{"formula": "gaseous CHI2", "case": "name: diiodomethyl radical", "xc": "r2SCAN-D4//ωB97X-D3(BJ)", "remark": "not checked against measurements", "ionization energy without geometry relaxation [eV]": 7.79, "vertical first electron affinity [eV]": 0.72, "AEA [eV]": 1.79, "VDE of the anion [eV]": 2.55}
{"formula": "2-atom Au cluster on a θ-TaN(0001) slab whose next N plane is replaced entirely by NH", "case": "lowest form found, unreacted with the surface", "xc": "r2SCAN+rVV10", "remark": "this method missed its lab check; the program warned about an electronic state; the slab's magnetism may be an artefact; an idealized termination", "average adatom–adatom binding energy per atom of the cluster, isolated-adatom reference (positive = attractive) [eV]": 0.63, "reaction energy for cluster(N) → cluster(N−1) + isolated adatom, all adsorbed [eV]": 1.27, "energy per atom relative to the bulk metal [eV]": 1.87, "Eb = (E_slab + n E_atom − E_cluster/slab)/n [eV]": 1.95}
{"formula": "(100) surface of Si0.5Ge0.5 whose dimers each carry OH on silicon and H on germanium, on alternate sides of the row", "case": "etch step (*Ge)2(*GeH)Si(OH) + HF(g) → (*Ge)2(*GeH)SiF + H2O(g) (HF replacing OH), at the Si that starts bonded to O at 1.66, Ge at 2.39, Ge at 2.39 and Ge at 2.46 Å, whose 1.66 Å bond breaks, 1.22 nm² cell", "xc": "HSE06-D3(BJ)//r2SCAN+rVV10", "remark": "its k-points omit Γ, so the gap may be too wide; one random arrangement of the alloy", "vacuum-aligned lowest unoccupied level of the product slab, free of gaseous products [eV]": -3.34}
{"formula": "bare Ru(0001) surface", "case": "Cl atom (bonded to 3 Ru of the surface) of the adsorbed product of the step MoOCl4 → MoOCl3* + Cl*, coverage 0.99 per nm²", "xc": "r2SCAN ΔSCF on r2SCAN+rVV10 geometries", "remark": "not checked against measurements; the product may have lower forms", "Cl 2p3/2 binding energy shift relative to Cl bonded to Mo in gas-phase MoOCl4 (work function of the adsorbate-free surface added) [eV]": -1.94, "Cl 2p3/2 CLS in the initial-state approximation, relative to Cl bonded to Mo in gas-phase MoOCl4, after addition of the adsorbate-free slab's work function [eV]": 0.56, "final-state term of ΔBE(Cl 2p3/2) vs. Cl bonded to Mo in gas-phase MoOCl4, after adding the work function Φ of the adsorbate-free surface [eV]": -2.50}
{"formula": "MoS2 with 4 layers in the bottom-to-top sequence AbA, CaC, AcA, CbC", "case": "sites lettered from the bottom, anions in capitals", "xc": "optB86b-vdW", "remark": "not checked against measurements", "difference in mean electrostatic potential at the atomic sites (layer 2 minus layer 1, counted from the bottom) [mV]": 65.2, "difference in mean electrostatic potential at the atomic sites (layer 3 minus layer 2, counted from the bottom) [mV]": 0.0, "difference in mean electrostatic potential at the atomic sites (layer 4 minus layer 3, counted from the bottom) [mV]": -65.2}
{"formula": "non-crystalline Al2O3 with 7.2 surface OH groups per square nanometer", "case": "reaction O-H* + SiMe3(NEt2) → O-SiMe3* + HNEt2 (SiMe3(NEt2) = (diethylamino)trimethylsilane), 1.11 nm² cell, gas at 10 Pa", "xc": "transition-state theory on HSE06-D3(BJ)//r2SCAN+rVV10", "remark": "r2SCAN+rVV10 missed its lab check on sticking probabilities; one patch of a glass that a learned potential made; the slab has a lower form", "Arrhenius activation energy Ea with the adsorbed state as initial state, T = 250 °C [eV]": 1.05, "log10 of the first-order rate constant for reaction of the adsorbed species, in s⁻¹, at 250 °C": 0.9, "log10 of the backward rate constant (s⁻¹) at 250 °C": -3.4, "log10 of the probability of reaction per gas-surface collision at 250 °C": -7.5}
{"formula": "zinc-blende BP", "sg": "F-43m", "case": "interstitial Co", "xc": "G0W0 from r2SCAN + r2SCAN relaxation energies", "remark": "a lower state may be missing; less sure for a partly filled d or f shell; not converged with the cell's size; not checked against measurements", "trap level Et − Ev (-/0) [eV]": 1.63}
{"formula": "SrNi2As2", "sg": "I4/mmm", "case": "r2SCAN structure", "xc": "r2SCAN with spin–orbit coupling", "ballistic conductance per unit area across the (001) plane [×10¹⁵ S/m²]": 0.410, "ballistic conductance per unit area across the (100) plane [×10¹⁵ S/m²]": 0.715, "ballistic conductance per unit area across the (110) plane [×10¹⁵ S/m²]": 0.704, "ballistic conductance per unit area across the (101) plane [×10¹⁵ S/m²]": 0.688, "ballistic conductance per unit area across the (111) plane [×10¹⁵ S/m²]": 0.691}
{"formula": "gas-phase dissociation Nb(OEt) → Nb + OEt", "xc": "r2SCAN-D4//ωB97X-D3(BJ)", "remark": "not checked against measurements; a structure keeps a stray imaginary mode", "BDE at 0 K [eV]": 4.05}
{"formula": "InGaZnO4 in a low-density amorphous state at 5.24 g/cm³", "case": "O atom (of those within 4 Å) whose 1s level changes most at an O vacancy (charge 0)", "xc": "r2SCAN with half a core hole", "remark": "such values missed their lab check; a learned potential made the glass; some sites include a lasting rearrangement of the glass", "average defect-induced shift in the oxygen K-edge absorption onset over 17 sites, each referenced to the same atom without the defect [eV]": -0.33, "change in onset energy of an atom's O K-edge absorption on introducing the defect, lowest of 17 sites [eV]": -0.86, "O K-edge absorption onset shift relative to the same atom without the defect, maximum over 17 sites [eV]": 0.65, "site-to-site variation in the shift of the oxygen K-edge onset (1σ, 17 sites) [eV]": 0.38, "avg. O K-edge XAS ΔE_onset (4 sites bonded to 1 In + 2 Ga, ref. same atom without defect) [eV]": -0.25, "shift of the onset of the O K-edge absorption (relative to the same atom without the defect, mean over the 3 sites where it's bonded to 1 In, 1 Ga and 1 Zn) [eV]": -0.28}
{"formula": "butanal adsorbed on Mo(110), with half a layer of O in threefold hollows (2×1)", "case": "coverage 0.89 per nm², intact", "xc": "rev-vdW-DF2", "remark": "not checked against measurements", "ΔE_ads (negative means binding) [eV]": -1.45}
{"formula": "gas-phase pre-insertion complex of AlCl3 and SiCl2 leading to Al(SiCl3)Cl2", "case": "singlet", "xc": "ωB97M-V//ωB97X-D3(BJ)", "remark": "not checked against measurements", "ΔH(298 K) relative to separated reactants [kJ mol⁻¹]": -86.4}
{"formula": "AlH(CH3)2Cl on Al/Ni-terminated NiAl(110)", "xc": "rev-vdW-DF2", "remark": "some starts fell apart, so it may be short-lived", "net adsorbate charge (Bader partitioning of the electron density) [e]": -0.84, "work function change upon adsorption at one adsorbate per 0.94 nm² [eV]": 0.07, "largest harmonic frequency of the adsorbed species [1/cm]": 3007}
{"formula": "amorphous indium gallium zinc oxide with an atomic ratio of In:Ga:Zn = 2:1:3", "case": "Zn atom (bonded to 4 O at 1.92 to 2.03 Å), defect-free, quenched sample 2", "xc": "r2SCAN", "remark": "such values missed their lab check; a learned potential made the glass", "⁶⁷Zn quadrupole coupling C_Q (eQV_zz/h) [MHz]": 14.2, "quadrupolar asymmetry parameter ηQ": 0.62}
{"formula": "amorphous indium gallium zinc oxide with an atomic ratio of In:Ga:Zn = 4:2:3", "case": "O atom (bonded to 1 In and 2 Ga; 3.72 Å from the defect) at interstitial H (charge -1; as H on metal; nearest metals In at 1.9 Å, In at 2.1 Å, In at 3.0 Å, Zn at 3.3 Å and Ga at 3.6 Å)", "xc": "r2SCAN", "remark": "such values missed their lab check; a learned potential made the glass; usually not the lowest form at this charge", "C_Q (e²qQ/h) of ¹⁷O [MHz]": 5.03, "quadrupolar asymmetry parameter ηQ": 0.26}
{"formula": "asymmetric 33.6° grain boundary (-2 -13 5)/(-3 -3 2) (Σ33) in bcc W", "xc": "LAK + Landauer transport", "remark": "the same calculation in r2SCAN missed its lab check", "Sharvin-corrected specific resistance [fΩ m²]": 1.62, "mean electron reflection probability for incidence from the (-2 -13 5) grain [%]": 55.4, "mean electron reflection probability for incidence from the (-3 -3 2) grain [%]": 53.5, "conductance per area from the Landauer formula [×10¹⁵ S/m²]": 0.3358}